Crystal; Symmetry; Case; Method; Remark; Result
Ba2CoO6Ru; C2/m, no. 12; (110) face, top layer a half layer of Co, then Ba, from the bulk band edges; HSE; -; valence band maximum below the vacuum level 4.9 eV
chalcopyrite CuInS2; I-42d; S on In's site, in the growth that favours it most; r2SCAN with HSE06 band edges; -; "formation energy at the VBM for charge state +1 1.65 eV; formation energy at the VBM for charge state 0 2.08 eV; formation energy at the VBM for charge state -1 2.91 eV; formation energy at the VBM for charge state -2 4.15 eV; formation energy at the VBM for charge state -3 5.83 eV"
B2CS; I-42d, no. 122; sulfur self-interstitial; r2SCAN with HSE06 band edges; -; "zero-phonon transition energy for hole capture by the q = 0 defect 1.25 eV; Franck-Condon shift dFC for capture of a hole by a center of charge 0 1.18 eV"
AlNbZn; Imma, no. 74; (011) face, top layer Zn2Al, then Nb and, on the other side, top layer Nb, then Al; r²SCAN; -; "average surface energy 2.01 J m⁻²; average tensile surface stress (τ11 + τ22)/2 2.0 N/m"
chalcopyrite Sb2SiZn; -; oxygen atom occupying an antimony lattice site; r2SCAN+rVV10 with HSE06 band edges; further charges may be stable; "charge-state transition level (1−/1+) referenced to the VBM 0.38 eV; charge-state transition level (1−/1+) under the CBM 0.80 eV; charge-state transition level (3−/1−) referenced to the VBM 0.87 eV; charge-state transition level (3−/1−) under the CBM 0.30 eV"
AgLaSSe2Sr; Cmcm, no. 63; fluorine atom occupying a selenium lattice site; DD-RSH-CAM; further charges may be stable; "charge-state transition level (1−/1+) referenced to the VBM 2.41 eV; charge-state transition level (1−/1+) under the CBM 0.15 eV"
CrGeTe3 (chromium germanium tritelluride); R-3, no. 148; (0001) face, top layer 3 Te, then Ge, from the bulk band edges; r2SCAN+rVV10; -; valence band maximum below the vacuum level 5.3 eV
sinoite (disilicon dinitride oxide); -; chlorine atom occupying a nitrogen lattice site; HSE; -; "charge-state transition level (0/2+) referenced to the VBM 2.65 eV; charge-state transition level (0/2+) under the CBM 3.94 eV; charge-state transition level (1−/0) under the CBM 2.41 eV; charge-state transition level (2−/1−) referenced to the VBM 4.47 eV; charge-state transition level (2−/1−) under the CBM 2.11 eV"